formula  system  functional  remark  interatomic distance between the attacked and leaving silicon atoms [Å]  r(Si_attacked–O_molecule) [Å]  separation between the incoming molecule's O and the transferred H [Å]  Si(leaving)–H(transferred) distance [Å]
amorphous Si40C44H60 (SiC:H, [H] = 42 at.%)  reaction Si-Si + CH3OH → Si-OCH3 + H-Si of one molecule with one Si-Si bond, at one 2.47 Å bond picked as typical, with the attacked Si bonded to 3 C and 1 Si, and the leaving Si to 3 C and 1 Si at angles of 101°, 110° and 119° to the bond, in the product  r2SCAN+rVV10  the glass is a bond-switching model  3.60  1.65  2.07  1.46